DFT results

IrCuAg (P4/nmm) by DFT (r2SCAN) → ħω_p 5.28 eV, Fermi velocity vF (rms) 6.53 ×10⁵ m/s, product of electrical resistivity ρ and carrier mean free path λ 13.6 ×10⁻¹⁶ Ω m², smallest principal plasma frequency 4.04 eV, Drude plasma energy (maximum over directions) 5.81 eV, ρ0λ along the best axis 11.3 ×10⁻¹⁶ Ω m²